Computed values

crystal, symmetry, method, ΔHf [eV/atom]
Co2Ni4Si3, Pnma, DFT-r2SCAN, -0.46